Computed values

1. Y2RuZnC in P4/mmm, -2% biaxial strain in the (100) plane: r²SCAN volume per atom 18.4 Å³ per atom
2. Ag2TiS2Te in Cmc21: PBEsol volume per atom 24.1 Å³ per atom
3. FeRhAg in P4/nmm, No. 129: PBEsol (remark: not the ground state) near-Fermi-level density of states (DOS, window half-width ≈ 0.2 eV) 1.056 states/eV per atom, spin polarization around the Fermi energy -9.96 %, maximum local spin moment 2.656 μB, magnetocrystalline anisotropy energy (positive for an easy axis) 0.054 meV/atom, K_MCA (> 0 for an easy axis) 0.626 MJ/m³, local orbital moment on the most magnetic species 0.068 μB
4. AgCu2I4 in P-42m, No. 111, external pressure of 1 GPa: HSE06 computed E_gap 0.00 eV
5. CuInSn6 in R-3, No. 148, -1.2% [1-100] uniaxial strain: PBEsol near-Fermi-level density of states (DOS, window half-width ≈ 0.2 eV) 0.477 states/eV per atom, energy relative to the unstrained structure 0.246 meV/atom, longitudinal stress in uniaxial tension (+) or compression (−) -0.377 GPa
6. C28H32CdO9 in C2, No. 5: HSE06+D3(BJ) computed smallest direct gap 3.771 eV
7. AlB2-type TaB2 in P6/mmm, No. 191, sheared by +1.2% between the [0001] and [11-20] axes: r²SCAN nearest-neighbor distance averaged over all atoms 1.998 Å, minimum first-shell distance around Ta 2.422 Å, distance from Ta to its farthest first-shell neighbor 2.447 Å
8. Zn2SiO4-V in Imma: HSE06 computed smallest direct gap 4.324 eV [measured: Zn2SiO4 (willemite, R-3): band gap 5.4 eV]